DFT results

We ran HSE06 with spin–orbit coupling on the CdZnO (Cd content 12.5%)/MgZnO (Mg content 6.25%) heterojunction (substrate: Cd0.125Zn0.875O(0001)) and found that its conduction band lineup (Mg0.0625Zn0.9375O measured from Cd0.125Zn0.875O) is 0.357 eV, its calculated band gap Eg of Cd0.125Zn0.875O is 2.140 eV and its calculated band gap Eg of Mg0.0625Zn0.9375O is 2.611 eV.

When In0.9375Ga0.0625As0.125P0.5Sb0.375/Al0.375Ga0.625Sb on InAs(001) is calculated with HSE06 with spin–orbit coupling, the conduction band lineup (Al0.375Ga0.625Sb measured from In0.9375Ga0.0625As0.125P0.5Sb0.375) is 0.813 eV, the valence band lineup (In0.9375Ga0.0625As0.125P0.5Sb0.375 measured from Al0.375Ga0.625Sb) is -0.280 eV, the calculated band gap Eg of In0.9375Ga0.0625As0.125P0.5Sb0.375 is 0.531 eV and the calculated band gap Eg of Al0.375Ga0.625Sb is 1.064 eV.

We ran HSE06 with spin–orbit coupling on the InP/In0.5Al0.5As0.5P0.5 heterojunction (substrate: GaP0.5625Sb0.4375(001)) and found that its conduction band lineup (In0.5Al0.5As0.5P0.5 measured from InP) is 0.497 eV, its valence band lineup (InP measured from In0.5Al0.5As0.5P0.5) is 0.088 eV, its calculated band gap Eg of InP is 1.416 eV and its calculated band gap Eg of In0.5Al0.5As0.5P0.5 is 2.001 eV.

We ran HSE06 with spin–orbit coupling on In0.625Ga0.375As0.5625P0.4375/In0.8125Al0.1875As0.25P0.75 on InP(001) and found that its conduction band lineup (In0.8125Al0.1875As0.25P0.75 measured from In0.625Ga0.375As0.5625P0.4375) is 0.291 eV, its valence band lineup (In0.625Ga0.375As0.5625P0.4375 measured from In0.8125Al0.1875As0.25P0.75) is 0.258 eV, its calculated band gap Eg of In0.625Ga0.375As0.5625P0.4375 is 0.915 eV and its calculated band gap Eg of In0.8125Al0.1875As0.25P0.75 is 1.464 eV.

When the InAsP (P content 37.5%)/InAs heterojunction (substrate: GaSb(110)) is calculated with HSE06 with spin–orbit coupling, the conduction band lineup (InAs measured from InAs0.625P0.375) is -0.105 eV, the valence band lineup (InAs0.625P0.375 measured from InAs) is -0.098 eV, the calculated band gap Eg of InAs0.625P0.375 is 0.456 eV and the calculated band gap Eg of InAs is 0.253 eV.

When the Sr0.5Pb0.5Hf0.75Sn0.25O3/Ba0.5Pb0.5ZrO3 heterojunction (substrate: Sr0.5Pb0.5Hf0.75Sn0.25O3(001)) is calculated with a dielectric-dependent hybrid with spin–orbit coupling (remark: this method failed a lab check: barrier for electrons), the conduction band lineup (Ba0.5Pb0.5ZrO3 measured from Sr0.5Pb0.5Hf0.75Sn0.25O3) is -0.244 eV.

When the La0.5Y0.5ScO3/KTaO3 heterojunction (substrate: KTaO3(001)) is calculated with a dielectric-dependent hybrid with spin–orbit coupling (remark: this method failed a lab check: barrier for electrons), the conduction band lineup (KTaO3 measured from La0.5Y0.5ScO3) is -2.585 eV.

We ran HSE06 with spin–orbit coupling on the InGaP (In content 75%)/GaAsP (P content 56.25%) heterojunction (substrate: GaAs(001)) and found that its conduction band lineup (GaAs0.4375P0.5625 measured from In0.75Ga0.25P) is 0.303 eV, its valence band lineup (In0.75Ga0.25P measured from GaAs0.4375P0.5625) is -0.207 eV, its calculated band gap Eg of In0.75Ga0.25P is 1.615 eV and its calculated band gap Eg of GaAs0.4375P0.5625 is 1.711 eV.

When β-Al1.5In0.5O3/β-Ga2O3 on β-Al1.5In0.5O3(−201) is calculated with a dielectric-dependent hybrid with spin–orbit coupling, the conduction band lineup (β-Ga2O3 measured from β-Al1.5In0.5O3) is -1.014 eV, the calculated band gap Eg of β-Al1.5In0.5O3 is 6.111 eV and the calculated band gap Eg of β-Ga2O3 is 5.026 eV.

We ran HSE06 with spin–orbit coupling on the InAsSb (Sb content 12.5%)/Al0.875Ga0.125As0.0625Sb0.9375 heterojunction (substrate: InAs(001)) and found that its conduction band lineup (Al0.875Ga0.125As0.0625Sb0.9375 measured from InAs0.875Sb0.125) is 1.339 eV, its valence band lineup (InAs0.875Sb0.125 measured from Al0.875Ga0.125As0.0625Sb0.9375) is -0.069 eV, its calculated band gap Eg of InAs0.875Sb0.125 is 0.136 eV and its calculated band gap Eg of Al0.875Ga0.125As0.0625Sb0.9375 is 1.406 eV.

We ran HSE06 with spin–orbit coupling on the Zn0.125Cd0.5625Mg0.3125Se/ZnTe heterojunction (substrate: ZnTe(001)) and found that its conduction band lineup (ZnTe measured from Zn0.125Cd0.5625Mg0.3125Se) is 1.003 eV, its valence band lineup (Zn0.125Cd0.5625Mg0.3125Se measured from ZnTe) is -0.980 eV, its calculated band gap Eg of Zn0.125Cd0.5625Mg0.3125Se is 1.967 eV and its calculated band gap Eg of ZnTe is 1.989 eV.

When the AlAsSb (Sb content 37.5%)/InGaAs (In content 87.5%) heterojunction (substrate: InP(001)) is calculated with HSE06 with spin–orbit coupling, the conduction band lineup (In0.875Ga0.125As measured from AlAs0.625Sb0.375) is -0.969 eV, the valence band lineup (AlAs0.625Sb0.375 measured from In0.875Ga0.125As) is -0.184 eV, the calculated band gap Eg of AlAs0.625Sb0.375 is 1.523 eV and the calculated band gap Eg of In0.875Ga0.125As is 0.369 eV.